Simulation summary

| Compound | Symmetry | System | Theory | Remark | Result |
|---|---|---|---|---|---|
| zincblende SiC | - | point defect Crᵢ, charge +1, 5 unpaired electrons, no free-carrier scattering, 1e20 defects/cm³ | PBEsol (partly with r2SCAN force constants) + T-matrix and Boltzmann transport | the same calculation in r2SCAN missed its lab check on dopants that give free carriers; the defect's scattering is probably a little low; leaves out scattering by the defect's spin or reorientation; may not be converged in the phonon mesh | lattice thermal conductivity κ_L at 300 K with the defect modeled as a massless force-constant perturbation 292 W/(m K) |
| ZnInGaO₄ | R3m | point defect Rh_In, ordered model, neutral, 1e20 defects/cm³ | HSE06 (partly with r2SCAN force constants) + T-matrix and Boltzmann transport | the same calculation in r2SCAN missed its lab check; the real, disordered material conducts heat much less well | 300 K lattice thermal conductivity k_⊥c 26.5 W/(m K); lattice contribution to the thermal conductivity in the c direction at 300 K 17.3 W/(m K) |
| beta-Si₃N₄ | P6₃/m | point defect Pb_Si, neutral, 1e20 defects/cm³ | r2SCAN + T-matrix and Boltzmann transport | this method missed its lab check; this method makes the pure crystal's conductivity far too high | 300 K lattice thermal conductivity k_⊥c 40.4 W/(m K); lattice contribution to the thermal conductivity in the c direction at 300 K 78.4 W/(m K) |
| diamond cubic Si | Fd-3m | point defect Ruᵢ, neutral, 2 unpaired electrons, 1e20 defects/cm³ | PBEsol (partly with r2SCAN force constants) + T-matrix and Boltzmann transport | the same calculation in r2SCAN missed its lab check; leaves out scattering by the defect's spin or reorientation; from a small supercell, whose images affect the defect strongly | k_L (T = 300 K, boundary scattering length 20 nm) 10.9 W/(m K); k_L (T = 300 K, boundary scattering length 100 nm) 18.9 W/(m K); k_L (T = 300 K, boundary scattering length 1000 nm) 28.3 W/(m K) |
| alpha-Ga2O3 | R-3c | Ni on Ga's site, charge -1, 2 unpaired electrons, no free-carrier scattering, 1e20 defects/cm³, averaged over directions | PBEsol (partly with r2SCAN force constants) + T-matrix and Boltzmann transport | the same calculation in r2SCAN missed its lab check on dopants that give free carriers; the defect's scattering is probably a little low; leaves out scattering by the defect's spin or reorientation | lattice thermal conductivity κ_L at 300 K including only the force-constant perturbation of the defect 15.0 W/(m K) |